Calculated properties

When a surface Al atom (bonded to 5 O, and to N of the adsorbate; 1.9 Å below the adsorbate-free surface's top heavy atom) beside intact adsorbed imidazole on a-Al2O3 functionalized with OH at 7.2 groups/nm² (adsorbed at a surface density of 0.90 × 10¹⁴ per cm²) is calculated with PBEsol ΔSCF on r2SCAN+rVV10 geometries (remark: one small patch, and a learned potential made the glass; the surface is metastable, as it has a lower form), the ΔBE(Al 2p3/2) vs. the substrate peak is 0.44 eV.